ordered Sn<sub>0.6</sub>Si<sub>0.4</sub> (space group Imm2, No. 44) (-0.5% axial strain in the [010] direction) was studied in HSE12s, where its atomic volume equals 28.4 Å^3/atom.
Within HSE06 hybrid DFT, Pd<sub>3</sub>FeZn<sub>2</sub> (space group P4/mmm, No. 123) is found to have an atomic volume of 14.3 Å^3/atom.
Within MACE-MPA-0 (machine-learned potential), Ti<sub>3</sub>GaC (space group Cmcm, No. 63) (-0.8% axial strain in the [001] direction) is found to have an atomic volume of 14.0 Å^3/atom.
ordered Ba<sub>0.5</sub>Sr<sub>0.5</sub>CuGa (space group P-3m1, No. 164) was studied in r2SCAN+SOC, where its atomic volume equals 25.3 Å^3/atom.
Within DFT-LDA, RbKBaSrI6 (space group R3) (remark: doubtful: it relaxed to a cell whose proportions differ from the given one's by over 8%) is found to have an atomic volume of 43.6 Å^3/atom.
CuBi<sub>2</sub>VO<sub>6</sub> (space group C2/m, No. 12) was studied in HISS (remark: doubtful: a missing or small moment may come from starting with too little spin, or none), where its atomic volume equals 12.4 Å^3/atom.
Within r2SCAN meta-GGA, FeRu3Cu2Al6 (space group I4mm) is found to have an atomic volume of 12.9 Å^3/atom.
Within HSE06 hybrid DFT, YZrBi (space group P4/nmm) is found to have an atomic volume of 26.4 Å^3/atom.